First-principles data

Formula & Symmetry & Functional & Average DOS within approximately ±0.2 eV of the Fermi level [states/eV per atom] \\
\hline
monoclinic Mg2Au3Ag4 intermetallic & C2/m, monoclinic & r2SCAN & 0.231 \\
Ti4Mo3 & Cm & PBEsol & 1.178 \\